Calculated properties

- MgScIrCu intermetallic (F-43m): DFT (LDA) density of electronic states g(E) within roughly 0.2 eV on either side of the Fermi level 0.539 states/eV per atom, ⟨vF⟩ 5.107 10⁵ m/s
- In2Al2PSb3 (P3m1), keeping the In2Al2PAs3 lattice: DFT-r2SCAN density of electronic states g(E) within roughly 0.2 eV on either side of the Fermi level 0.093 states/eV per atom
- Pd5Ni intermetallic (P4/mmm): OFR2 density of electronic states g(E) within roughly 0.2 eV on either side of the Fermi level 1.466 states/eV per atom, degree of spin polarisation around EF -34.10 %, largest single-site spin moment (m_max) 0.948 μB
- NbWSSe3 (P3m1), -0.8% equibiaxial strain in (0001): HSEsol density of electronic states g(E) within roughly 0.2 eV on either side of the Fermi level 0.398 states/eV per atom
- ordered In0.5Al0.5Au (P4/mmm): AM05 density of electronic states g(E) within roughly 0.2 eV on either side of the Fermi level 0.383 states/eV per atom, ⟨vF⟩ 10.44 10⁵ m/s
- hafnium titanium niobium nitride (HfTiNbN3) (I4mm): r2SCAN+SOC density of electronic states g(E) within roughly 0.2 eV on either side of the Fermi level 0.339 states/eV per atom
- ZrTiAu (Imma): vdW-DF2 density of electronic states g(E) within roughly 0.2 eV on either side of the Fermi level 1.396 states/eV per atom
- PdAgAl2 intermetallic (P4/mmm): DFT-r2SCAN density of electronic states g(E) within roughly 0.2 eV on either side of the Fermi level 0.203 states/eV per atom, ⟨vF⟩ 12.15 10⁵ m/s, Drude plasma energy ħω_p averaged over directions 7.360 eV, bare in-plane plasma frequency ωp,ab 7.417 eV, intraband plasma frequency ωp (E ∥ c) 7.245 eV, orientationally averaged ρλ figure of merit 11.56 10⁻¹⁶ Ω m²
- MnP-type NiSi (Pnma), +1.5% uniaxial strain along [010]: HISS density of electronic states g(E) within roughly 0.2 eV on either side of the Fermi level 0.163 states/eV per atom, energy relative to the unstrained structure 1.372 meV/atom, applied uniaxial stress (σ > 0 for tension) 2.295 GPa
- MoPt2Zn intermetallic (P4/mmm): vdW-DF-cx density of electronic states g(E) within roughly 0.2 eV on either side of the Fermi level 0.561 states/eV per atom, ⟨vF⟩ 4.577 10⁵ m/s
- tantalum vanadium carbide (Ta3VC2) (Pm): DFT-PBEsol density of electronic states g(E) within roughly 0.2 eV on either side of the Fermi level 0.330 states/eV per atom, VRH shear modulus G 135.0 GPa, E_VRH 344.7 GPa, Drude plasma energy ħω_p averaged over directions 3.005 eV, orientationally averaged ρλ figure of merit 23.38 10⁻¹⁶ Ω m², VRH Poisson's ratio 0.276
- LaNiAl3 intermetallic (I-4m2), keeping the LaNiGa3 lattice: LAK density of electronic states g(E) within roughly 0.2 eV on either side of the Fermi level 0.494 states/eV per atom
- TaSiAs (P4/nmm): rev-vdW-DF2 density of electronic states g(E) within roughly 0.2 eV on either side of the Fermi level 0.256 states/eV per atom
- titanium tantalum tungsten carbide (Ti2Ta3WC3) (P3m1): DFT-HSE06 density of electronic states g(E) within roughly 0.2 eV on either side of the Fermi level 0.500 states/eV per atom
- hafnium zirconium oxide (HfZr2O) (Cmmm), keeping the HfTi2O lattice: SOGGA density of electronic states g(E) within roughly 0.2 eV on either side of the Fermi level 0.393 states/eV per atom, ⟨vF⟩ 5.308 10⁵ m/s, Drude plasma energy ħω_p averaged over directions 4.929 eV, orientationally averaged ρλ figure of merit 12.32 10⁻¹⁶ Ω m²
- CoPt2Pd2 intermetallic (I4mm), keeping the CoPt2Ni2 lattice: DFT-HSE06 density of electronic states g(E) within roughly 0.2 eV on either side of the Fermi level 0.549 states/eV per atom, degree of spin polarisation around EF -46.24 %, largest single-site spin moment (m_max) 2.428 μB